rVV10 gives CsCaSCl (R3m, no. 160) a shear modulus (Hill average) of 15.45 GPa, a Young's modulus (Hill average) of 39.69 GPa, an elastic constant C11 of 48.03 GPa, an elastic constant C12 of 21.48 GPa and an elastic constant C13 of 19.37 GPa.